DFT results

- MoTaCa2O6 (#14): r2SCAN+U largest atomic moment 1.70 μB, magnetisation 0.00 T, lead of parallel spins over the best other order -14 meV per magnetic atom
- HgCd3S4 (Pmn21): strained cells' stresses (r2SCAN) longitudinal modulus, as AMSET was given it 81 GPa
- ZrSc3O (#12): r2SCAN shear modulus 38 GPa, Young's modulus 99 GPa
- Be2GeSiAs4 (#82): r2SCAN formation energy -0.27 eV per atom